{"formula": "monoclinic SrLaMnNbO6", "sg": "Pc", "xc": "r2SCAN+U", "electrons per atom (filled shells, La 5d)": 1.2, "band centre from the valence band top (filled shells, La 5d) [eV]": -3.97, "electrons per atom (filled shells, La 4f)": 0.2, "band centre from the valence band top (filled shells, La 4f) [eV]": -2.98, "electrons per atom (filled shells, Mn 3d)": 5.2, "band centre from the valence band top (filled shells, Mn 3d) [eV]": -2.37}
{"formula": "hexagonal Nb4GeC2S", "sg": "P-6m2", "xc": "r2SCAN", "electrons per atom (filled shells, Nb 4d)": 4.1, "band centre from the Fermi level (filled shells, Nb 4d) [eV]": -3.80, "electrons per atom (filled shells, Ge 4s)": 1.4, "band centre from the Fermi level (filled shells, Ge 4s) [eV]": -9.00, "electrons per atom (filled shells, Ge 4p)": 2.8, "band centre from the Fermi level (filled shells, Ge 4p) [eV]": -3.10}